In on Ta's site in amorphous Ta50N32O18, mean over sites | RPBE on r2SCAN geometries (remark: not checked against measurements; a learned potential made the glass; sites were chosen for an easy hop of the host's atom) | migration barrier into a neighboring Ta vacancy: 0.98 eV